First-principles data

r2SCAN+rVV10 run on slab model of the orthorhombic Pca21 HfO₂ (111) surface (free-standing, 3 cation layers), polar axis c, with 1 × (OH⁻ added on the positive face and H⁺ added on the negative face) per 45 Å² cell (remark: not checked against measurements) finished: bond length averaged over cation layer 1 counting inward from the face toward which the polarization points = 2.135 angstrom, bond length averaged over cation layer 2 counting inward from the face toward which the polarization points = 2.130 angstrom, bond length averaged over cation layer 3 counting inward from the face toward which the polarization points = 2.111 angstrom
r2SCAN+rVV10 run on a free-standing (101) film of 8 cation layers cut from polar orthorhombic (Pca21) Hf0.5Zr0.5O2, polar axis c, Hf and Zr in alternate planes, with 5 H2O taken up on each face per 37 Å² cell (remark: not checked against measurements) finished: bond length averaged over cation layer 1 counting inward from the face toward which the polarization points = 2.123 angstrom, bond length averaged over cation layer 2 counting inward from the face toward which the polarization points = 2.124 angstrom, bond length averaged over cation layer 3 counting inward from the face toward which the polarization points = 2.132 angstrom, bond length averaged over cation layer 4 counting inward from the face toward which the polarization points = 2.124 angstrom, bond length averaged over cation layer 5 counting inward from the face toward which the polarization points = 2.129 angstrom, bond length averaged over cation layer 6 counting inward from the face toward which the polarization points = 2.127 angstrom